Calculated properties

non-crystalline Ga₂O₃, O atom (neighbours Ga at 1.94 Å (which has 5 O), Ga at 2.01 Å (5 O), Ga at 2.04 Å (6 O), Ga at 2.04 Å (5 O)), pristine structure from quench run 4 | DFT-r2SCAN (remark: not checked against measurements; a learned potential made the glass) | O 1s binding energy shift in the initial-state approximation, relative to the O mean in the pristine film -0.11 eV
amorphous InGaZnO_x (In/Ga/Zn molar ratio 3/1/2), O atom (bonded to 2 In and 2 Zn; 3.75 Å from the defect) at an O vacancy holding one H (charge -1; as H on metal; the missing O was bonded to 3 In; nearest metals In at 1.5 Å, In at 2.2 Å, Ga at 2.5 Å, In at 2.7 Å and In at 3.5 Å) | DFT-r2SCAN (remark: not checked against measurements; a learned potential made the glass; it may ionize in a larger cell; metals trap two of the electrons, and in HSE06 such forms are almost never as stable as charge +1; includes a lasting rearrangement of the glass; without the cell's charged background, about 0.2 eV higher per unit of positive charge; with the core hole its sign may differ) | O 1s binding energy shift in the initial-state approximation, relative to the O mean in the pristine film 0.41 eV | defect-induced initial-state shift in the O 1s binding energy of the same atom -0.05 eV
non-crystalline InGaZnO₄ formed by cooling at 270 kelvin per picosecond, O atom (bonded to 1 In and 2 Ga; 3.98 Å from the defect) at an O vacancy holding two H (charge +2; as one H on metal and a hydroxyl; the missing O was bonded to 2 In and 2 Ga; nearest metals Ga at 1.8 Å, In at 2.0 Å, Ga at 2.4 Å, In at 2.6 Å and In at 3.7 Å) | DFT-r2SCAN (remark: not checked against measurements; a learned potential made the glass; without the cell's charged background, about 0.2 eV higher per unit of positive charge; with the core hole its sign may differ) | O 1s binding energy shift in the initial-state approximation, relative to the O mean in the pristine film 0.23 eV | defect-induced initial-state shift in the O 1s binding energy of the same atom 0.27 eV
amorphous In-Ga-Zn oxide (In:Ga:Zn = 2:2:1), O atom (bonded to 2 In, 1 Ga and 1 Zn; 3.89 Å from the defect) at interstitial H (charge -1; as H on metal; nearest metals Zn at 1.6 Å, In at 1.9 Å, In at 3.0 Å, Zn at 3.3 Å and Zn at 3.3 Å) | DFT-r2SCAN (remark: not checked against measurements; a learned potential made the glass; usually not the lowest form at this charge; includes a lasting rearrangement of the glass; without the cell's charged background, about 0.2 eV higher per unit of positive charge; with the core hole its sign may differ) | O 1s binding energy shift in the initial-state approximation, relative to the O mean in the pristine film 0.07 eV | defect-induced initial-state shift in the O 1s binding energy of the same atom -0.18 eV